Simulation summary

gaseous Bi(SiH3)3⁺ (doublet, cation of: tris(silyl)bismuth) was studied in ωB97X-D3(BJ), where its Bi-Si distance (center to ligand) equals 2.603 Å, its smallest Si-Bi-Si angle equals 114 degrees and its largest Si-Bi-Si angle equals 115 degrees.